{"formula": "YIr2Si2", "sg": "P4/nmm", "xc": "r2SCAN", "net moment [μB per atom]": 0.00}
{"formula": "monoclinic TlCuGa₂O₄", "sg": "C2, no. 5", "xc": "HSE06+D3", "net moment [μB per atom]": 0.00}